Computed values

B3LYP-D4/C-PCM run on Int2 of Si-Si bond breaking in SiH2(SiH3)-SiH3 by F⁻ in aqueous solution (cluster model of silicon), 4 further explicit waters, etchant at 1 mol/L, associative path; at this point: with the bond broken and a new group on the center finished: silicon–silicon separation along the bond to the leaving group = 4.336 Å
r²SCAN run on amorphous Zr41Si11N48 with one added Re atom, largest interstitial voids as initial sites, relaxed, arithmetic mean over sites (remark: not checked against measurements; a learned potential made the glass) finished: solution energy relative to bulk Re = 1.73 eV
ωB97M-V/SMD//B3LYP-D4 run on HF-induced Si–Si bond scission in the silicon model cluster SiF3–SiH2SiH3 in the aqueous phase, microsolvated by 3 extra waters, 1 mol/L etchant, associative route (remark: this method missed its lab check; the change with temperature is unreliable; B3LYP-D4 and ωB97M-V disagree, so the saddle may be misplaced) finished: Gibbs free energy barrier at 80 °C (largest rise from the reactants or any preceding minimum) = 101.2 kJ/mol, log10 of the pseudo-first-order Eyring rate constant per bond in s⁻¹ at 80 °C and 1 mol/L etchant = -2.1
HSE06 on r2SCAN geometries run on a-InZnO (In:Zn = 2:1), O atom (bonded to 1 In and 3 Zn at 1.94 to 2.30 Å), undefected host, quenched structure no. 6 (remark: such values missed their lab check; a learned potential made the glass) finished: nuclear quadrupole coupling constant C_Q of ¹⁷O = -2.91 MHz
r2SCAN+rVV10 run on Si(100)-(2×1) surface with every surface dimer terminated by one H per atom, etch step (*Si)SiCl3 + Cl(g) → *Si• + SiCl4(g) (Cl• breaking the last Si-Si back bond; once the site has reacted with 2 HCl), 1.18 nm² surface cell finished: Si-Cl separation at the saddle point (bond formed in the reaction) = 2.87 Å, Si···Si separation in the transition state, a bond that is broken = 2.45 Å, lower-bound estimate of the imaginary harmonic frequency at the transition state = 194 cm^-1
HSE06 run on B4C (No. 8), Li in an interstitial position (remark: the carriers may be the host's own; a lower state may be missing; a further charge may be stable; this method missed its lab check) finished: sole stable charge state = 1 e
r2SCAN+rVV10 on rev-vdW-DF2 geometries run on bare Rh(111) substrate, ordered monolayer of the phosphonic acid C6H2F5O3P (R-PO(OH)2 → RPO3H* + ½ H2, R = pentafluorophenyl), 4.02 molecules per square nanometre, with 2 in the computational cell (remark: not checked against measurements) finished: average reaction energy per adsorbate (uncoated surface and gas as reference, negative = favourable) = -2.34 eV, WF of the uncoated surface = 5.25 eV
LAK on r2SCAN geometries run on amorphous In-Ga-Zn oxide (In:Ga:Zn = 4:1:1), O atom (bonded to 4 In; to 3 In without the defect; 2.44 Å from the defect) at an O vacancy with one H 2.5 Å away (charge -1; as H on metal; the missing O was bonded to 4 In; the metals nearest to the vacant site are In at 1.9 Å, In at 2.0 Å, In at 2.0 Å, In at 2.4 Å and In at 3.7 Å) (remark: such values missed their lab check; a learned potential made the glass; the structure isn't a minimum in HSE06; it may ionize in a larger cell; metals trap two of the electrons, and in HSE06 such forms are almost never as stable as charge +1; includes a lasting rearrangement of the glass) finished: nuclear quadrupole coupling constant C_Q of ¹⁷O = 2.76 MHz
r2SCAN-D4/SMD//B3LYP-D4 run on Si–N bond-breaking reaction of Si(OH)F2-NHSiH3 (a cluster representing silicon nitride) with HF and H3PO4 in water, associative route in 1 M pre-associated etchant with 3 extra explicit solvent waters (remark: this method missed its lab check; ωB97M-V's Si-N barriers are far below those from measured etch rates) finished: Gibbs free energy barrier at 25 °C (largest rise from the reactants or any preceding minimum) = 28.8 kJ/mol, lg(k/s⁻¹) per bond from Eyring theory at 25 °C and c(preassociated etchant) = 1 mol/L = 7.7
harmonic transition-state theory on RPBE//rev-vdW-DF2 run on the reaction Zr(CH3)2* + H* → Zr(CH3)* + CH4* on Al-terminated D023-ZrAl3(110) (remark: the saddle is only one stage's, and another may be higher; DFT didn't follow the whole path) finished: base-10 logarithm of the per-site forward rate constant in s⁻¹ at 200 °C and unit coverages = 5.1, base-10 logarithm of the per-site forward rate constant in s⁻¹ at 300 °C and unit coverages = 6.6, base-10 logarithm of the per-site forward rate constant in s⁻¹ at 400 °C and unit coverages = 7.7, common logarithm of the rate constant of the back reaction in s⁻¹ per site, at 300 °C and unit coverages = 1.9
HISS run on F on N's site with added H near the interface of Si3N4 on the polar faces of GaN, in the GaN, 6.1 Å away from interface 1 with Si3N4, gallium face (0001) (remark: one site in one model; not checked against measurements) finished: ΔE_rxn for passivation at EF = (EC + EV)/2 of GaN (molecular H2 reservoir, negative = exothermic) = 0.77 eV
PBE0-D3(BJ)//ωB97X-D3(BJ) run on gas-phase reaction Rh(hfac)(CO)2 + H2O → RhH(hfac)(OH)(CO)2, hfac: hexafluoroacetylacetonate (remark: the same calculation in ωB97M-V missed its lab check on transition metals' reaction enthalpies) finished: ΔrH(298 K) = 115.9 kJ/mol
r²SCAN run on amorphous InGaZnO4 generated with a cooling rate of 3 K/ps, Ga atom (bonded to 4 O; 2.27 Å from the defect) at interstitial H (charge -1; as a hydroxyl; nearest metals Ga at 2.3 Å, Zn at 2.4 Å, Zn at 2.5 Å, Zn at 2.6 Å and In at 2.6 Å) (remark: not checked against measurements; a learned potential made the glass; it may ionize in a larger cell; metals trap two of the electrons, and in HSE06 such forms are almost never as stable as charge +1; without the cell's charged background, about 0.2 eV higher per unit of positive charge; with the core hole its sign may differ) finished: ΔEB(Ga 1s, initial state) with respect to the pristine-film Ga average = 0.10 eV, ΔEB(Ga 1s, initial state) with respect to the same site in the defect-free cell = 0.32 eV
r2SCAN+rVV10 run on adsorbate-free Mo(110), band of the bend of CH bonded to two C and N (mixed with the rock of CH3 bonded to C; C-C stretch of CH3 bonded to C; the lower in wavenumber of 2 such; 2 modes per cell) at the reacting site after the step SiH3(NiPr2) → SiH3* + NiPr2*, cell area 1.1 nm² (remark: such values missed their lab check in r2SCAN+rVV10; the product may have lower forms) finished: intensity-weighted band centre (harmonic) = 1212 cm^-1
HSE06 run on wurtzite AlN (P63mc), Ti on Al's site next to interstitial H, charge -2, spin 1, about Cs symmetry, nucleus: Al with 4 N at 1.84 to 1.93 Å, 3.04 Å from the atom with the most spin, mean of 2 alike (remark: the isotropic part lacks core polarization) finished: principal ²⁷Al hyperfine coupling of smallest magnitude = -0.06 MHz, intermediate-magnitude principal value of the ²⁷Al hyperfine tensor = -2.63 MHz, largest-magnitude principal component of A(²⁷Al) = -3.18 MHz
r²SCAN run on InSb (No. 216), cleavage on the (111) plane, cleaved between atomic layers 2.84 Å apart, one surface In-terminated and the other Sb-terminated (remark: not checked against measurements) finished: critical cleavage stress σc for rigid separation = 9.71 GPa, opening displacement at peak traction = 0.64 Å